DFT results

formula & symmetry & theory & result \\
\hline
HfSiS (001) (P4/nmm) grown on MnGa (001) (P4/mmm) & - & r2SCAN+rVV10 & work of separation 1.79 J/m²; shortest distance across 2.31 Å \\
Fm-3m NaCl(100) on Pm-3m SrMnO3(100) & - & r2SCAN+rVV10 with HSE06 band edges & valence offset (film less substrate) -0.224 eV; conduction offset (film less substrate) 4.51 eV \\
Ca (111) (Fm3̄m) grown on Cu (111) (Fm3̄m) & - & r2SCAN+rVV10 & work of separation 2.32 J/m²; shortest distance across 2.71 Å; contact potential -1.74 eV \\
YTa₂N₄ & No. 63 & r2SCAN & volume 11.7 Å³/atom \\
P63/mmc BN(0001) on Pm-3m CsAu(110) & - & r2SCAN+rVV10 & work of separation 0.328 J/m²; shortest distance across 3.44 Å; interface dipole -0.0317 eV \\
interface of LaGaO₃ with NaSbO₃ on a (001) SrTiO₃ substrate & - & a dielectric-dependent hybrid + spin-orbit coupling & hole barrier from the first layer into the second 0.654 eV; theoretical first layer's gap 5.78 eV; theoretical second layer's gap 3.31 eV \\
Li₃PO₄ (101) (Pnma)/BaHfN₂ (001) (P4/nmm) & - & r2SCAN+rVV10 with HSE06 band edges & valence offset (film less substrate) -4.85 eV; conduction offset (film less substrate) 0.970 eV \\
interface of GaAs₀.₀₆₂₅Sb₀.₉₃₇₅ with In₀.₀₆₂₅Al₀.₉₃₇₅As on a (110) In₀.₄₇Al₀.₅₃As substrate & - & HSE06 + spin-orbit coupling & electron barrier from the first layer into the second 0.121 eV; hole barrier from the first layer into the second 1.33 eV; theoretical first layer's gap 0.382 eV; theoretical second layer's gap 1.83 eV \\